At the r2SCAN+rVV10 level, the reaction [CH3O]* + Ru(EtCp)2 → EtCp* + [CH3O]Ru(EtCp)* (Ru(EtCp)2 = bis(ethylcyclopentadienyl)ruthenium) at a full inhibitor layer of trimethoxy(phenyl)silane (bound by SiPh(OMe)3 → SiC8H11O2* + CH3O*; 1.1 per nm²), less one molecule per cell, on bare TiN(100) (1.78 nm² cell) (remark: an unconfirmed saddle; its electronic state is in doubt) shows a q$_{B}$(reacting Ti, TS) from Bader charge analysis of 1.85 e, a q$_{B}$(reacting O, TS) from Bader charge analysis of -1.19 e and a q$_{B}$(reacting Ru, TS) from Bader charge analysis of 0.72 e.